Computed values

With optB88-vdW//rev-vdW-DF2, we obtain for Cl abstraction from adsorbed SiClOC(CH3)(CHC(CH3)(O)), giving SiOC(CH3)(CHC(CH3)(O))* + Cl*, on Ni/Si-terminated NiSi(111) (remark: not checked against measurements; the surface itself rearranges) a reaction energy E_rxn, non-interacting separate adsorbates of -0.31 eV.